Within DFT-PBE, the (001) facet of Ru₂Pt (space group Immm) (d_slab = 12.4 Å) is found to have a surface energy γ of 3.17 J/m2.
Within DFT-r2SCAN, silicon-site antimony (Sb_Si) (next to 1 Co and 3 Ni) in CoNi₃Si₈ (space group Pmmm) (1/16 substitution) (remark: doubtful: it includes the strain energy of another functional's geometry) is found to have a substitution energy E_sub of 2.25 eV.